Simulation summary

α-cristobalite SiO2(101) with 4.9 single silanols per nm², band of the bend of SH bonded to Mo (one mode per cell) at the reacting site after the step O-MoCl4* + H2S → O-MoCl3(SH)* + HCl (earlier: MoCl5 binds at O-H and loses Cl as HCl), 1.6 nm² cell by r2SCAN+rVV10 (remark: not checked against measurements; the product may have lower forms) → infrared intensity (per cell, field normal to the surface) 1.1 km/mol